rev-vdW-DF2//r2SCAN+rVV10 predicts that (cyclopentadienyl)tris(dimethylamido)hafnium adsorbed on a full inhibitor layer of benzaldehyde (bound by benzaldehyde → C7H5O* + ½ H2; 2.5 per nm²) on clean ruthenium (0001) surface (slab cell with a surface area of 1.57 nm²) (remark: not checked against measurements) has a non-dissociative adsorption energy (negative if bound) of -0.85 eV.

optB88-vdW//r2SCAN+rVV10 gives tetrakis(tert-butoxo)hafnium adsorbed on amorphous Al2O3 with 7.2 OH/nm² (slab cell with a surface area of 2.22 nm²) (remark: not checked against measurements; includes a surface proton's move; one patch of a glass that a learned potential made; the slab has a lower form) a non-dissociative adsorption energy (negative if bound) of -2.31 eV.

ωB97M-V//r2SCAN+rVV10 predicts that dichlorobis(cyclopentadienyl)hafnium adsorbed on a full inhibitor layer of acetic acid (bound by AcOH + OH* → C2H3O2* + H2O; 6.7 per nm²), less one molecule per cell, on amorphous HfO2 with 6.7 OH/nm² (slab cell with a surface area of 1.19 nm²) (remark: not checked against measurements; a better pose may have been missed; one patch of a glass that a learned potential made) has a non-dissociative adsorption energy (negative if bound) of -0.88 eV.

optB88-vdW//r2SCAN+rVV10 predicts that RuO4 adsorbed on a full inhibitor layer of 1,3-dimethylimidazol-2-ylidene (bound by IMe + H* → C5H9N2*; 0.7 per nm²) on amorphous SiO2 with 4.1 OH/nm² (slab cell with a surface area of 1.45 nm²) (remark: not checked against measurements; one patch of a glass that a learned potential made; the slab has a lower form) has a non-dissociative adsorption energy (negative if bound) of -0.66 eV.

r2SCAN+rVV10 predicts that MoO2Cl2 adsorbed on a full inhibitor layer of trimethoxy(propyl)silane (bound by Si(nPr)(OMe)3 → SiC5H13O2* + CH2O* + ½ H2; 2.0 per nm²), less one molecule per cell, on bare Mo(110) (1.54 nm² cell) (remark: not checked against measurements) has a non-dissociative adsorption energy (negative if bound) of -5.41 eV.

rev-vdW-DF2//r2SCAN+rVV10 gives bis(cyclopentadienyl)ruthenium adsorbed on a-Si3N4 slab terminated by NH2 (4.3 nm⁻²) and NH (4.3 nm⁻²) (slab cell with a surface area of 1.16 nm²) (remark: not checked against measurements; one patch of a glass that a learned potential made; the slab has a lower form) a non-dissociative adsorption energy (negative if bound) of -0.70 eV.

rev-vdW-DF2//r2SCAN+rVV10 predicts that isopropoxodimethylaluminium adsorbed on TiN(111) ending in a complete oxygen layer at the would-be nitrogen sites, with every third O atom bonded to H (slab cell with a surface area of 0.93 nm²) (remark: not checked against measurements) has a non-dissociative adsorption energy (negative if bound) of -0.62 eV.

r2SCAN+rVV10 predicts that tetrakis(tert-butoxo)hafnium adsorbed on a full inhibitor layer of 3-hexyne (bound by hexyne → C6H9* + ½ H2; 2.7 per nm²) on bare Cu(111) (1.48 nm² cell) (remark: not checked against measurements; the inhibitors move aside, over an unknown barrier) has a non-dissociative adsorption energy (negative if bound) of -1.05 eV.

rev-vdW-DF2//r2SCAN+rVV10 gives trimethylamine adsorbed on clean tungsten (110) surface (slab cell with a surface area of 1.13 nm²) (remark: this method missed its lab check on desorption) a non-dissociative adsorption energy (negative if bound) of -1.23 eV.

optB88-vdW//r2SCAN+rVV10 gives SiH3Cl adsorbed on bare Si(100), with buckled dimers (p(2×2)) (1.18 nm² cell) (remark: not checked against measurements) a non-dissociative adsorption energy (negative if bound) of -0.54 eV.